Q: What does PET-OMAD-S (machine-learned potential) give for SnCu2S2Te (Imm2)?
A: The lowest optical phonon at the zone centre (negative if imaginary) is 51.48 cm⁻¹.

Task: estimate the DFT-LDA result for a sheet of anhydrous magnesium chloride (MgCl2) (-0.5% biaxial strain in its plane).
Answer: lowest optical phonon at the zone centre (negative if imaginary) 161.2 cm⁻¹

Task: estimate the MACE-MPA-0 (machine-learned potential) result for Hf2Ni3Cu3 (R32).
Answer: lowest optical phonon at the zone centre (negative if imaginary) 59.04 cm⁻¹

Q: What does rVV10 give for Pt2ReSSe5 (P3m1)?
A: The lowest optical phonon at the zone centre (negative if imaginary) is 26.21 cm⁻¹.

Q: What does DFT (PBEsol) give for In6GaAs7 (R3)?
A: The lowest optical phonon at the zone centre (negative if imaginary) is 54.84 cm⁻¹.

Task: estimate the PET-OMat-S (machine-learned potential) result for CoCuAuAgSn4 (Cm).
Answer: lowest optical phonon at the zone centre (negative if imaginary) 52.12 cm⁻¹

Q: What does SevenNet-0 (machine-learned potential) give for Al3NiCo2 (P3m1)?
A: The lowest optical phonon at the zone centre (negative if imaginary) is 71.08 cm⁻¹.

Task: estimate the DFT (PBEsol) result for AlAg6Mg (P4/mmm).
Answer: lowest optical phonon at the zone centre (negative if imaginary) 59.04 cm⁻¹